[HSE06] oxygen vacancy near the interface between HfO2 and In-terminated InP(001), 3.3 Å into the amorphous HfO2 from interface 1, the upper cation-terminated (001) face of InP against HfO2, at a site bonded to 4 Hf (remark: one site in one model; this method missed its lab check): isotropic 177Hf hyperfine parameter at the most spin-polarized atom in charge state +1 = 276.7 MHz
[HSE06] O vacancy in the vicinity of the a-HfO2/a-La2O3 interface, site in the amorphous HfO2 film, 0.5 Å off interface 1, bonds to 2 hafnium and 2 lanthanum (remark: one site in one model; this method missed its lab check): isotropic 177Hf hyperfine parameter at the most spin-polarized atom in charge state +1 = 205.4 MHz